The removal of one surface atom as GeF(g) on Ge(111), with one H on each top Ge atom, after replacing 4.8 H per nm² by F (1.25 nm² cell) was studied in r2SCAN+rVV10 (remark: not checked against measurements; an upper bound), where its energy required for removal at the least strongly held site found, any ligands being taken from the surface equals 4.70 eV.